Sr2P2TeO9 [P-1], mobile electrons by HSE06 + SOC -> Seebeck coefficient at 900 K (doping 1e+18 per cm³) -696 μV/K, Seebeck coefficient at 900 K (doping 1e+19 per cm³) -497 μV/K, Seebeck coefficient at 900 K (doping 1e+20 per cm³) -298 μV/K, Seebeck coefficient at 900 K (doping 1e+21 per cm³) -99 μV/K
C3H4AgN3 [Pna21], p-type carriers by HSE06 + SOC -> Seebeck coefficient at 900 K (doping 1e+18 per cm³) 799 μV/K, Seebeck coefficient at 900 K (doping 1e+19 per cm³) 600 μV/K, Seebeck coefficient at 900 K (doping 1e+20 per cm³) 402 μV/K, Seebeck coefficient at 900 K (doping 1e+21 per cm³) 202 μV/K
PdSeO3 [P21/m], electrons by HSE06 + SOC -> Seebeck coefficient at 900 K (doping 1e+18 per cm³) -766 μV/K, Seebeck coefficient at 900 K (doping 1e+19 per cm³) -568 μV/K, Seebeck coefficient at 900 K (doping 1e+20 per cm³) -372 μV/K, Seebeck coefficient at 900 K (doping 1e+21 per cm³) -191 μV/K
calcium hafnium oxide Ca2Hf7O16 [R-3], mobile electrons by HSE06 + SOC -> Seebeck coefficient at 900 K (doping 1e+18 per cm³) -774 μV/K, Seebeck coefficient at 900 K (doping 1e+19 per cm³) -575 μV/K, Seebeck coefficient at 900 K (doping 1e+20 per cm³) -376 μV/K, Seebeck coefficient at 900 K (doping 1e+21 per cm³) -173 μV/K
K2S5 [P212121], electrons by r2SCAN + SOC -> Seebeck coefficient at 900 K (doping 1e+18 per cm³) -720 μV/K, Seebeck coefficient at 900 K (doping 1e+19 per cm³) -522 μV/K, Seebeck coefficient at 900 K (doping 1e+20 per cm³) -324 μV/K, Seebeck coefficient at 900 K (doping 1e+21 per cm³) -132 μV/K
MgZnS2 [Pmc21], holes by r2SCAN + SOC -> Seebeck coefficient at 900 K (doping 1e+18 per cm³) 780 μV/K, Seebeck coefficient at 900 K (doping 1e+19 per cm³) 582 μV/K, Seebeck coefficient at 900 K (doping 1e+20 per cm³) 385 μV/K, Seebeck coefficient at 900 K (doping 1e+21 per cm³) 194 μV/K
ordered Mg0.25Cd0.25Zn0.5O [I-42m], mobile electrons by HSE06 + SOC -> Seebeck coefficient at 900 K (doping 1e+18 per cm³) -471 μV/K, Seebeck coefficient at 900 K (doping 1e+19 per cm³) -277 μV/K, Seebeck coefficient at 900 K (doping 1e+20 per cm³) -111 μV/K
sodium zirconium phosphate (NaZr2(PO4)3) [R-3c], mobile electrons by HSE06 + SOC (remark: The electrons are so heavy that they may hop rather than move in bands, which the calculation assumes) -> Seebeck coefficient at 900 K (doping 1e+18 per cm³) -815 μV/K, Seebeck coefficient at 900 K (doping 1e+19 per cm³) -616 μV/K, Seebeck coefficient at 900 K (doping 1e+20 per cm³) -418 μV/K, Seebeck coefficient at 900 K (doping 1e+21 per cm³) -223 μV/K